At the GGA-PBEsol level, rhombohedral ordered Mg₀.₂Cd₀.₈Se [R3m] (remark: without LO-TO splitting) shows a highest optical phonon frequency at Γ of 294 cm-1. According to r2SCAN+rVV10, FeGe2 [I4/mcm] (-1.6% uniaxial strain along [001]) has a net spin moment of 0.55 μ_B/atom.